an interstitial H2 molecule in amorphous InGaZnO4 of low density (5.53 g/cm³), mean over sites beside voids by HSE06 (relaxed in HSE06) + transition-state theory with r²SCAN prefactors (remark: a learned potential made the glass; not checked against measurements) -> log10 rate constant (s⁻¹) for the lowest-barrier conversion of H₂ into one metal-bound H and a hydroxyl, q = 0, T = 100 °C 2.9, log10 rate constant (s⁻¹) for the lowest-barrier conversion of H₂ into one metal-bound H and a hydroxyl, q = 0, T = 250 °C 5.3, log10 rate constant (s⁻¹) for the lowest-barrier conversion of H₂ into one metal-bound H and a hydroxyl, q = 0, T = 400 °C 6.6
O vacancy holding two H in amorphous In-Ga-Zn oxide (In:Ga:Zn = 5:1:6), site-averaged value by HISS + transition-state theory with r²SCAN prefactors (remark: a learned potential made the glass; not checked against measurements; a larger cell would probably lower r2SCAN's barrier at some sites) -> lg of the lowest-barrier 2 metal–H → H₂ rate in s⁻¹, 0 charge state, 100 °C -8.5, lg of the lowest-barrier 2 metal–H → H₂ rate in s⁻¹, 0 charge state, 250 °C -2.2, lg of the lowest-barrier 2 metal–H → H₂ rate in s⁻¹, 0 charge state, 400 °C 1.3
V_O filled by two H in amorphous In-Zn-O, In:Zn = 1:5, site-averaged value by HSE06 + transition-state theory with r²SCAN prefactors (remark: a learned potential made the glass; not checked against measurements; in r2SCAN it would probably ionise first at some sites; a larger cell would probably lower r2SCAN's barrier at most sites) -> lg of the lowest-barrier 2 metal–H → H₂ rate in s⁻¹, 0 charge state, 100 °C -4.2, lg of the lowest-barrier 2 metal–H → H₂ rate in s⁻¹, 0 charge state, 250 °C 0.9, lg of the lowest-barrier 2 metal–H → H₂ rate in s⁻¹, 0 charge state, 400 °C 3.8
interstitial H in amorphous In-Ga-Zn oxide (In:Ga:Zn = 2:1:3), mean over sites by DD-PBE0 + transition-state theory with r²SCAN prefactors (remark: a learned potential made the glass; not checked against measurements; only 10 of 28 sites gave a value; in r2SCAN it would probably ionise first at some sites; a larger cell would probably lower r2SCAN's barrier at most sites) -> log10 of the hop rate (s⁻¹) for the lowest-barrier jump of metal-bound H to form a hydroxyl, charge state -1, 100 °C 0.1, log10 of the hop rate (s⁻¹) for the lowest-barrier jump of metal-bound H to form a hydroxyl, charge state -1, 250 °C 3.8, log10 of the hop rate (s⁻¹) for the lowest-barrier jump of metal-bound H to form a hydroxyl, charge state -1, 400 °C 6.0
V_O in a-In-Ga-Zn-O (In:Ga:Zn = 1:3:6), site-averaged value by HISS + transition-state theory with r²SCAN prefactors (remark: a learned potential made the glass; not checked against measurements) -> log10 k_hop(100 °C) in s⁻¹, minimum-Em vacancy jump, vacancy charge +2 2.3, log10 k_hop(250 °C) in s⁻¹, minimum-Em vacancy jump, vacancy charge +2 5.4, log10 k_hop(400 °C) in s⁻¹, minimum-Em vacancy jump, vacancy charge +2 7.1
hydrogen interstitial (H_i) in amorphous In-Ga oxide with In:Ga = 2:1, site-averaged value by HISS + transition-state theory with r²SCAN prefactors (remark: a learned potential made the glass; not checked against measurements; only 10 of 32 sites gave a value; in r2SCAN it would probably ionise first at some sites; a larger cell would probably lower r2SCAN's barrier at most sites) -> log10 of the hop rate (s⁻¹) for the lowest-barrier jump of metal-bound H to form a hydroxyl, charge state -1, 100 °C -5.5, log10 of the hop rate (s⁻¹) for the lowest-barrier jump of metal-bound H to form a hydroxyl, charge state -1, 250 °C -0.1, log10 of the hop rate (s⁻¹) for the lowest-barrier jump of metal-bound H to form a hydroxyl, charge state -1, 400 °C 3.0
an O vacancy in amorphous In-Ga-Zn oxide (In:Ga:Zn = 4:1:1), mean over sites by r²SCAN + transition-state theory (remark: a learned potential made the glass; not checked against measurements) -> log10 k_hop(100 °C) in s⁻¹, minimum-Em vacancy jump, vacancy charge +2 5.7, log10 k_hop(250 °C) in s⁻¹, minimum-Em vacancy jump, vacancy charge +2 7.8, log10 k_hop(400 °C) in s⁻¹, minimum-Em vacancy jump, vacancy charge +2 9.0
O vacancy holding two H in amorphous In-Ga-Zn oxide (In:Ga:Zn = 3:2:1), site-averaged value by HISS + transition-state theory with r²SCAN prefactors (remark: a learned potential made the glass; not checked against measurements; in r2SCAN it would probably ionise first at some sites; a larger cell would probably lower r2SCAN's barrier at some sites) -> lg of the lowest-barrier 2 metal–H → H₂ rate in s⁻¹, 0 charge state, 100 °C -6.9, lg of the lowest-barrier 2 metal–H → H₂ rate in s⁻¹, 0 charge state, 250 °C -1.3, lg of the lowest-barrier 2 metal–H → H₂ rate in s⁻¹, 0 charge state, 400 °C 1.9
V_O filled by two H in amorphous Ga-Zn-O, Ga:Zn = 2:1, site-averaged value by HSE06 + transition-state theory with r²SCAN prefactors (remark: a learned potential made the glass; not checked against measurements) -> lg of the lowest-barrier 2 metal–H → H₂ rate in s⁻¹, 0 charge state, 100 °C -5.0, lg of the lowest-barrier 2 metal–H → H₂ rate in s⁻¹, 0 charge state, 250 °C 0.2, lg of the lowest-barrier 2 metal–H → H₂ rate in s⁻¹, 0 charge state, 400 °C 3.1
molecule of H₂ occupying an interstice in an amorphous oxide of Ga and Zn in the atomic ratio 1:2, void-adjacent site average by DD-PBE0 + transition-state theory with r²SCAN prefactors (remark: a learned potential made the glass; not checked against measurements) -> log10 rate constant (s⁻¹) for the lowest-barrier conversion of H₂ into one metal-bound H and a hydroxyl, q = 0, T = 100 °C 5.7, log10 rate constant (s⁻¹) for the lowest-barrier conversion of H₂ into one metal-bound H and a hydroxyl, q = 0, T = 250 °C 7.4, log10 rate constant (s⁻¹) for the lowest-barrier conversion of H₂ into one metal-bound H and a hydroxyl, q = 0, T = 400 °C 8.3
molecular H₂ trapped interstitially in an amorphous In/Ga/Zn oxide, In:Ga:Zn = 2:2:1, void-adjacent site average by HSE06 + transition-state theory with r²SCAN prefactors (remark: a learned potential made the glass; not checked against measurements) -> log10 rate constant (s⁻¹) for the lowest-barrier conversion of H₂ into one metal-bound H and a hydroxyl, q = 0, T = 100 °C 3.6, log10 rate constant (s⁻¹) for the lowest-barrier conversion of H₂ into one metal-bound H and a hydroxyl, q = 0, T = 250 °C 6.0, log10 rate constant (s⁻¹) for the lowest-barrier conversion of H₂ into one metal-bound H and a hydroxyl, q = 0, T = 400 °C 7.4
an O vacancy holding two H in amorphous In-Ga-Zn oxide (In:Ga:Zn = 3:1:2), mean over sites by DD-PBE0 + transition-state theory with r²SCAN prefactors (remark: a learned potential made the glass; not checked against measurements; in r2SCAN it would probably ionise first at some sites; a larger cell would probably lower r2SCAN's barrier at some sites) -> log10(Γ/s⁻¹) of the minimum-barrier 2 H(metal) → H(metal) + hydroxyl transition, q = 0, T = 100 °C -1.8, log10(Γ/s⁻¹) of the minimum-barrier 2 H(metal) → H(metal) + hydroxyl transition, q = 0, T = 250 °C 2.4, log10(Γ/s⁻¹) of the minimum-barrier 2 H(metal) → H(metal) + hydroxyl transition, q = 0, T = 400 °C 4.8
one H atom captured in an O vacancy in a-InGaZnO_x (In:Ga:Zn = 1:4:1), site-averaged value by r²SCAN + transition-state theory (remark: a learned potential made the glass; not checked against measurements) -> log10 of the hop rate (s⁻¹) for the lowest-barrier jump of metal-bound H to form a hydroxyl, charge state +1, 100 °C -3.0, log10 of the hop rate (s⁻¹) for the lowest-barrier jump of metal-bound H to form a hydroxyl, charge state +1, 250 °C 1.5, log10 of the hop rate (s⁻¹) for the lowest-barrier jump of metal-bound H to form a hydroxyl, charge state +1, 400 °C 4.1
interstitial H in amorphous In-Ga oxide (In:Ga = 1:1), mean over sites by r²SCAN + transition-state theory (remark: a learned potential made the glass; not checked against measurements; in r2SCAN it would probably ionise first at some sites) -> log10 hopping rate [s⁻¹], easiest (lowest-Ea) H hop among metals, charge -1, 100 °C 2.6, log10 hopping rate [s⁻¹], easiest (lowest-Ea) H hop among metals, charge -1, 250 °C 5.7, log10 hopping rate [s⁻¹], easiest (lowest-Ea) H hop among metals, charge -1, 400 °C 7.3
molecular H₂ trapped interstitially in an amorphous In/Ga/Zn oxide, In:Ga:Zn = 1:3:2, void-adjacent site average by r²SCAN + transition-state theory (remark: a learned potential made the glass; not checked against measurements) -> log10 rate constant (s⁻¹) for the lowest-barrier conversion of H₂ into one metal-bound H and a hydroxyl, q = 0, T = 100 °C 3.0, log10 rate constant (s⁻¹) for the lowest-barrier conversion of H₂ into one metal-bound H and a hydroxyl, q = 0, T = 250 °C 5.5, log10 rate constant (s⁻¹) for the lowest-barrier conversion of H₂ into one metal-bound H and a hydroxyl, q = 0, T = 400 °C 7.0
V_O in a-In-Ga-Zn-O (In:Ga:Zn = 2:3:1), site-averaged value by HSE06 + transition-state theory with r²SCAN prefactors (remark: a learned potential made the glass; not checked against measurements) -> log10 k_hop(100 °C) in s⁻¹, minimum-Em vacancy jump, vacancy charge +2 4.2, log10 k_hop(250 °C) in s⁻¹, minimum-Em vacancy jump, vacancy charge +2 6.7, log10 k_hop(400 °C) in s⁻¹, minimum-Em vacancy jump, vacancy charge +2 8.0
one H atom captured in an O vacancy in a-InGaZnO_x (In:Ga:Zn = 1:2:1), site-averaged value by HSE06 + transition-state theory with r²SCAN prefactors (remark: a learned potential made the glass; not checked against measurements; in r2SCAN it would probably ionise first at some sites) -> log10 hopping rate [s⁻¹], easiest (lowest-Ea) H hop among metals, charge +1, 100 °C -8.3, log10 hopping rate [s⁻¹], easiest (lowest-Ea) H hop among metals, charge +1, 250 °C -2.0, log10 hopping rate [s⁻¹], easiest (lowest-Ea) H hop among metals, charge +1, 400 °C 1.4
V_O filled by two H in amorphous Ga-Zn-O, Ga:Zn = 1:5, site-averaged value by HSE06 (relaxed in HSE06) + transition-state theory with r²SCAN prefactors (remark: a learned potential made the glass; not checked against measurements) -> log10 hopping rate [s⁻¹], easiest (lowest-Ea) H hop among metals, charge 0, 100 °C 4.2, log10 hopping rate [s⁻¹], easiest (lowest-Ea) H hop among metals, charge 0, 250 °C 6.8, log10 hopping rate [s⁻¹], easiest (lowest-Ea) H hop among metals, charge 0, 400 °C 8.2
hydrogen interstitial (H_i) in amorphous In-Ga oxide with In:Ga = 3:1, site-averaged value by r²SCAN + transition-state theory (remark: a learned potential made the glass; not checked against measurements; in r2SCAN it would probably ionise first at some sites) -> log10 hopping rate [s⁻¹], easiest (lowest-Ea) H hop among metals, charge -1, 100 °C 3.4, log10 hopping rate [s⁻¹], easiest (lowest-Ea) H hop among metals, charge -1, 250 °C 6.1, log10 hopping rate [s⁻¹], easiest (lowest-Ea) H hop among metals, charge -1, 400 °C 7.6
interstitial H in amorphous In-Ga-Zn oxide (In:Ga:Zn = 3:1:1), mean over sites by HSE06 (relaxed in HSE06) + transition-state theory with r²SCAN prefactors (remark: a learned potential made the glass; not checked against measurements; only 6 of 32 sites gave a value; a larger cell would probably lower r2SCAN's barrier at most sites) -> log10 of the hop rate (s⁻¹) for the lowest-barrier jump of metal-bound H to form a hydroxyl, charge state -1, 100 °C 4.0, log10 of the hop rate (s⁻¹) for the lowest-barrier jump of metal-bound H to form a hydroxyl, charge state -1, 250 °C 6.6, log10 of the hop rate (s⁻¹) for the lowest-barrier jump of metal-bound H to form a hydroxyl, charge state -1, 400 °C 8.1
molecular H₂ trapped interstitially in an amorphous In/Ga/Zn oxide, In:Ga:Zn = 5:1:3, void-adjacent site average by HSE06 + transition-state theory with r²SCAN prefactors (remark: a learned potential made the glass; not checked against measurements) -> log10 rate constant (s⁻¹) for the lowest-barrier conversion of H₂ into one metal-bound H and a hydroxyl, q = 0, T = 100 °C 7.4, log10 rate constant (s⁻¹) for the lowest-barrier conversion of H₂ into one metal-bound H and a hydroxyl, q = 0, T = 250 °C 8.8, log10 rate constant (s⁻¹) for the lowest-barrier conversion of H₂ into one metal-bound H and a hydroxyl, q = 0, T = 400 °C 9.5
O vacancy holding one H in amorphous In-Zn oxide (In:Zn = 2:1), site-averaged value by HSE06 (relaxed in HSE06) + transition-state theory with r²SCAN prefactors (remark: a learned potential made the glass; not checked against measurements; in r2SCAN it would probably ionise first at some sites) -> log10 of the hop rate (s⁻¹) for the lowest-barrier jump of metal-bound H to form a hydroxyl, charge state +1, 100 °C -2.0, log10 of the hop rate (s⁻¹) for the lowest-barrier jump of metal-bound H to form a hydroxyl, charge state +1, 250 °C 2.3, log10 of the hop rate (s⁻¹) for the lowest-barrier jump of metal-bound H to form a hydroxyl, charge state +1, 400 °C 4.7
interstitial H₂ in a-Ga₂O₃, void-adjacent site average by r²SCAN + transition-state theory (remark: a learned potential made the glass; not checked against measurements) -> log10 of the lowest-barrier hop's rate per second, charge 0, H₂ moving to another site, at 100 °C -7.7, log10 of the lowest-barrier hop's rate per second, charge 0, H₂ moving to another site, at 250 °C -2.1, log10 of the lowest-barrier hop's rate per second, charge 0, H₂ moving to another site, at 400 °C 0.9
molecule of H₂ occupying an interstice in an amorphous oxide of Ga and Zn in the atomic ratio 5:1, void-adjacent site average by HISS + transition-state theory with r²SCAN prefactors (remark: a learned potential made the glass; not checked against measurements) -> log10 rate constant (s⁻¹) for the lowest-barrier conversion of H₂ into one metal-bound H and a hydroxyl, q = 0, T = 100 °C -0.7, log10 rate constant (s⁻¹) for the lowest-barrier conversion of H₂ into one metal-bound H and a hydroxyl, q = 0, T = 250 °C 2.9, log10 rate constant (s⁻¹) for the lowest-barrier conversion of H₂ into one metal-bound H and a hydroxyl, q = 0, T = 400 °C 4.9